BeZn₃S₄ (P4̄m2, No. 115) | r²SCAN+D3(BJ) | lowest zone-center optical phonon frequency (negative if imaginary) 82.65 cm-1 | one-third of the trace of the high-frequency dielectric tensor 5.325 | n_∞ (orientational average) 2.308 | Δn (n_e − n_o) 0.018
K₂SrIn (P4/mmm, No. 123) | r²SCAN+SOC | DOS within ~0.2 eV of E_F 1.086 states/eV per atom
ordered Y₂Se₀.₅S₂.₅ (Cm, No. 8) | PET-OMat-S (machine-learned potential) | heat of formation -2.07 eV per atom
ordered Cs₂Se₀.₅S₂.₅ (Cm, No. 8) | PET-MAD-S 1.6 (machine-learned potential) | incompressibility 14 GPa
PbCd₄Te₄Se (Imm2, No. 44) | PET-MAD-S 1.6+D3(BJ) (machine-learned potential) | heat of formation -0.51 eV per atom
HfZrGe2O8 (I-4m2), +1.6% biaxial strain in the (100) plane, other dimensions held | optB88-vdW | computed E_g (direct) 4.077 eV
VPd (P4/nmm, No. 129), in the TaPd lattice | HSE06 (remark: doubtful) | mean magnitude of the group velocity on the Fermi surface 2.811 10⁵ m/s
Ba6Sr2MgCa3 (Imm2), +1.5% uniaxial strain along [100] | PET-MAD-S 1.6 (machine-learned potential) | E(ε) − E(0) 0.526 meV atom⁻¹ | uniaxial stress σ (positive in tension) 0.220 GPa